Ta5VW6 (Immm)
functional: r2SCAN
remark: metallic, and in good metals electrons carry most of the heat
K/μ: 3.61
longitudinal acoustic velocity: 4.49 km/s
speed of sound (transverse waves): 2.02 km/s
average speed of sound: 2.28 km/s
Debye temperature (ΘD): 267 K
minimum lattice thermal conductivity: 0.73 W/m·K

Al2Si2O7 (C2/m)
functional: r2SCAN
inverse volume compressibility: 183 GPa

LiFeSiO4 (Pc)
functional: r²SCAN+U
mean atomic volume: 12 Å³ per atom

Cu₃PmS₃ (R3̄)
functional: r²SCAN shifted to the HSE06 gap
RI at 589 nm (polarization ⊥ c): 3.19
index of refraction for c-polarized light (589 nm): 3.56

BaYbCdSbP (Cmc21)
functional: HSE06
theoretical E_gap: 0.6 eV

GaCu₃Te₄ (Pmn2₁)
functional: r²SCAN+rVV10
average QTAIM atomic volume of Cu: 16.3 Å^3
average QTAIM atomic volume of Ga: 18.1 Å^3
average QTAIM atomic volume of Te: 34.4 Å^3

Sn₄Ir₄Y₃ (Immm), Ir-193 Mossbauer data
functional: r2SCAN
average isomer shift relative to Ir metal: -0.44 mm/s

Ac2CoMnO6 (Fm-3m)
functional: r²SCAN+U
formation enthalpy: -2.8 eV per atom

Ni₇B₃ (P6₃mc)
functional: r2SCAN
mean atomic volume: 9 Å³ per atom

PbLi₂SiSeS₃ (Cm)
functional: r2SCAN
electric field gradient Vzz at Li: 0.17 ×10²¹ V/m²
(Vxx − Vyy)/Vzz at the Li site: 0.20
unsigned quadrupole coupling constant (QCC) of Li: 0.164 MHz
highest NQR transition frequency for Li: 0.083 MHz
electric field gradient Vzz at Pb: -8.40 ×10²¹ V/m²
(Vxx − Vyy)/Vzz at the Pb site: 0.22

NbFr₂At₆ (I4/mmm)
functional: r²SCAN+rVV10
me* (∥ ab): 2.2 m_0
electron mass parallel to the c-axis: 1.3 m_0

Na3LiNiRuO6 (C2)
functional: r²SCAN+U shifted to the HSE06 gap
589 nm refractive index for polarization 7° off the c-axis: 2.17
n (λ = 589 nm, E nearly ⊥ bc): 2.75
refractive index n along [010] at λ = 589 nm: 2.77